DFT results

Calculations on In on Hf's site next to S on O's site in monoclinic HfO2 (P21/c) (charge +3, at a 4-fold site of O, C1 symmetry) with RPBE at r2SCAN's lattice yield an interatomic distance d_S–O from the defect S, averaged over 2 adjacent O atoms of 1.627 Å.